baddeleyite-type hafnium dioxide, substitutional W on the Hf site (W_Hf), charge +1, spin 1/2, about C1 symmetry, nucleus: O with 1 W at 2.05 Å and 3 Hf at 2.18 to 2.29 Å, 2.05 Å from the atom with the most spin; HSE; isotropic ¹⁷O hyperfine coupling a 0.78 MHz; axial ¹⁷O hyperfine coupling b (A∥ = a + 2b) -3.66 MHz; quadrupole coupling eQVzz/h of ¹⁷O -2.38 MHz; field-gradient asymmetry η 0.82; net spin on the atom (in its Voronoi cell) 0.025 electrons; net p spin on the atom (in its PAW sphere) 0.004 electrons
α-quartz silicon dioxide [P3_221], H-Al pair (H_i–Al_Si), charge -1, spin 1/2, about C1 symmetry, nucleus: O with 2 Si at 1.60 to 1.61 Å, 2.34 Å from the atom with the most spin; DD-PBE0 on HSE06 geometries (remark: this charge is never the stable one); isotropic ¹⁷O hyperfine coupling a -30.3 MHz; axial ¹⁷O hyperfine coupling b (A∥ = a + 2b) -4.07 MHz; quadrupole coupling eQVzz/h of ¹⁷O -5.71 MHz; net spin on the atom (in its Voronoi cell) 0.023 electrons